DFT results

Formula & Space group & Case & Method & Result \\
\hline
Cl1 Cu1 Se2 & P2₁/c & - & r²SCAN+rVV10 & electron density-of-states effective mass 0.95 m₀; lightest principal electron mass 0.65 m₀; maximum directional electron effective mass 1.94 m₀; splitting between the lowest and next conduction bands at the conduction band minimum 0.50 eV; m*_DOS,h 3.29 m₀; mh* along the lightest direction 0.99 m₀ \\
Ba1 Mn2 P2 & I4/mmm & - & r²SCAN+rVV10 & mh* along the heaviest direction 1.60 m₀; VB1–VB2 splitting at the VBM 0.22 eV; minimum energy separation to the next conduction band for states near the CBM 0.22 eV; minimum splitting between the top two valence bands near the VBM 0.04 eV \\
Li2 Pt1 Si1 & F4̄3m & - & DFT-r2SCAN & theoretical energy gap 0.00 eV \\
Ag2 I6 Pd1 & C2/m & - & DFT-HSE06 & theoretical minimum direct band gap 1.40 eV \\
Mo6 Na1 S8 & P1̄ & - & r²SCAN, from the Fermi surface & average Drude plasma frequency 1.31 eV \\
LiNiH2 & P4/mmm & - & DFT-r2SCAN & calculated density 3.95 g/cm^3; ΔE vs. competing phases 59 meV/atom; E_coh 2.97 eV per atom; electronic DOS g(EF) 0.17 per eV per atom \\
NaOH·H2O & Pna21 & - & r²SCAN, for one domain at 0 K & absolute value of the piezoelectric charge constant d33 along the c axis 12.4 pC/N \\
As1 B1 F7 Rb1 & P2₁3 & gap: HSE06, wavelength: 193, thickness: 500 & r²SCAN with independent particles and HSE06's gap, at long wavelengths & independent-particle refractive index in the long-wavelength limit 1.42; long-wavelength birefringence in the independent-particle approximation 0.000 \\